Calculated properties

amorphous InGaZnO$_{4}$ with a low mass density of 5.24 g cm⁻³, O atom (bonded to 1 In, 1 Ga and 1 Zn at 1.80 to 2.11 Å), pristine, quenched model 4
functional: DFT (r2SCAN)
remark: such values missed their lab check; a learned potential made the glass
nuclear quadrupole coupling constant C_Q of ¹⁷O: 4.73 MHz
quadrupolar asymmetry parameter η$_{Q}$: 0.48

bond scission in Ni(CO)$_{3}$* to give Ni(CO)$_{2}$* and CO* on NiSi(010) with a mixed Ni–Si termination (axis convention b < a < c)
functional: rev-vdW-DF2
Ni-C separation at the saddle point for the dissociating bond: 3.15 Å
abs(ν$_{imag}$) at the TS, rigid slab: 69 1/cm
net QTAIM charge on the adsorbate in the transition state: -0.94 e
ZPE correction to the forward barrier: -0.02 eV

Si–N bond-breaking reaction between OH⁻ and a cluster mimicking silicon nitride (Si(NHSiH$_{3}$)$_{2}$(NH$_{2}$)-NH$_{2}$) under aqueous conditions, extra explicit waters: 3, etchant: 1 M, mechanism: associative
functional: DLPNO-CCSD(T)/CBS//B3LYP-D4 plus ωB97M-V/SMD solvation
remark: this method missed its lab check
G$_{rel}$ of the reactant complex (RC) at 25 °C, with the infinitely separated reactants set to zero: 34.0 kJ/mol
first transition-state free energy referenced to the reactants at infinite separation (silicon–oxygen bond formation, 25 °C): 65.9 kJ/mol
free energy of intermediate 1 (adduct) at 25 °C with respect to the separated reactants: 41.3 kJ/mol
G(INT2, adduct) − G(separated reactants) at 25 °C: 17.8 kJ/mol
ΔG(separated reactants → product complex) at 25 °C: -39.2 kJ/mol

Cl at the Ir(111)‖3C-SiC(111) coincidence interface, SiC being Si-terminated, 1 solute per 0.77 nm², 4:3 surface unit cell match, twist angle 30°, SiC strain 1.9% and 1.9%
functional: DFT-PBEsol
remark: the same calculation in r2SCAN missed its lab check; an idealized interface, with no sites tried inside the SiC; the conductor would break within itself first; includes a transfer of charge that parted faces wouldn't have
Δ(2γ_int) per solute atom in the Rice-Wang model, solute on the SiC fracture surface (negative = embrittling): -5.73 eV